First-principles data

Cu(100)-c(2×2)-Cl (fourfold hollow sites), reaction Cl* + MoO2Cl2 → MoO2Cl3* (bound by one of its O in the place of that Cl), 1.01 nm² cell, gas at 10 Pa
functional: transition-state theory on optB88-vdW//r²SCAN+rVV10
remark: r2SCAN+rVV10 missed its lab check on sticking probabilities; a higher saddle may lie on the way; the saddle may be that of another motion; with estimated vibrations
log10 of the forward rate constant from the adsorbed state (s⁻¹) at 250 °C: 3.7